DFT results

With DFT (r2SCAN), we obtain for CuPt-ordered Ga<sub>0.5</sub>Al<sub>0.5</sub>As (11-20) a surface energy γ of 0.78 J/m^2.
Calculations on ZrTa11Si24 (C2) with DFT (r2SCAN) yield a volumetric mass density of 8.73 g/cm3, a signed distance to the hull of all other phases (positive above) of 14 meV atom⁻¹, an atomisation energy per atom of 6.16 eV per atom and an electronic DOS g(E<sub>F</sub>) of 0.33 per eV per atom.
With hybrid DFT (HSE06), we obtain for ZnBaB<sub>2</sub>O<sub>5</sub> (C2, monoclinic) a heat of formation of -2.52 eV per atom.
Calculations on VHf<sub>16</sub>Sc<sub>7</sub>N<sub>16</sub> (Fmmm, orthorhombic) with DFT (r2SCAN) yield an atomic volume of 13.9 Å3/atom.